According to LDA, a 2D form of ordered CuS0.5Te0.5 (space group P4mm) (1 layer) (remark: doubtful) has a WF of 5.17 eV. According to r²SCAN, a sheet of TiZrSnS6 has an ionization potential of 6.64 eV. At the PET-OMat-S (machine-learned potential) level, CdSnSb2 (space group P3m1) shows an elastic constant C44 of 11.35 GPa. According to vdW-DF, a 2D form of ordered In0.5Ga0.5S (space group R3m) (3 layers) (remark: doubtful) has an EA of 5.05 eV.